compound, space group, system, theory, remark, "overall reaction energy, normalized per atom removed [eV]"
(110) facet of α-PdCl2, -, "reaction Pd* + 2 Cl* + 2 HI(g) → Pd vacancy + PdI2(g) + 2 HCl(g) at a top Pd atom (originally bonded to 4 Cl), 1.55 nm² supercell", r²SCAN+rVV10, this method missed its lab check on which materials etch; another spin state is close in energy, 4.00
InF3(01-12), -, "reaction In* + 3 F* + N2H4(g) → In vacancy + InF3(N2H4)(g) at a top In atom (originally bonded to 6 F), 1.17 nm² supercell", HSE06-D3(BJ)//r²SCAN+rVV10, not checked against measurements, 3.33
amorphous-phase ZrF4, -, "reaction Zr* + 4 F* + 4 SiH4(g) → Zr vacancy + ZrH4(g) + 4 SiH3F(g) at a top Zr atom (originally bonded to 6 F), 1.39 nm² supercell", r²SCAN+rVV10, this method missed its lab check on which materials etch; one site of one small amorphous model, 8.03
LaCl3(10-10), -, "reaction La* + 3 Cl* + 2 PEt3(g) → La vacancy + LaCl3(PEt3)2(g) at a top La atom (originally bonded to 8 Cl), 1.96 nm² supercell", RPBE//r²SCAN+rVV10, not checked against measurements, 0.76
surface-fluorinated bixbyite Y2O3(111) (F coverage: 3.1 atoms/nm²), -, "reaction Y* + 3 F* + 2 HI(g) → Y vacancy + YFI2(g) + 2 HF(g) at a top Y atom (originally bonded to 3 O and 3 F), 1.94 nm² supercell", ωB97M-V//r²SCAN+rVV10, r2SCAN+rVV10 missed its lab check on which materials etch, 9.13
solid CuCl, F-43m, etch reaction CuCl(s) + Hacnac(g) → Cu(acnac)(g) + HCl(g) (acnac = 4-iminopent-2-en-2-olate), rev-vdW-DF2//r²SCAN+rVV10, only r2SCAN+rVV10 has a lab check's verdict, 2.23
pristine bixbyite Sc2O3(111) surface, -, "reaction Sc* + 3 CH3COOH(g) → Sc vacancy holding 3 H + Sc(CH3COO)3(g) at a top Sc atom (originally bonded to 5 O), 1.67 nm² supercell", rev-vdW-DF2//r²SCAN+rVV10, r2SCAN+rVV10 missed its lab check on which materials etch, -0.65
six-coordinate site of α-AlF3(01-12), -, "reaction Al* + 3 F* + 2 Hhfac(g) → Al vacancy + AlF(hfac)2(g) + 2 HF(g) at a top Al atom (originally bonded to 6 F), 1.92 nm² supercell", HSE06-D3(BJ)//r²SCAN+rVV10, r2SCAN+rVV10 missed its lab check on which materials etch, 4.26